Q: What does a mean-field microkinetic model on RPBE//rev-vdW-DF2 (worse than guessing on published processes) give for two-step molybdenum thermal ALD on a Mo(110) substrate with a MoBr4–AlH3(N(CH3)3) pulse sequence (doses: 10 Pa for 2 s then 100 Pa for 10 s, with 5 s purges) (remark: this model missed its lab check; some by-products' volatility is assumed; saturation is unsure, as dense layers rebuild the surface; growth; the co-reactant alone keeps depositing its own metal)?
A: The net growth per cycle (GPC) of Mo at 100 °C is 14 atoms/nm².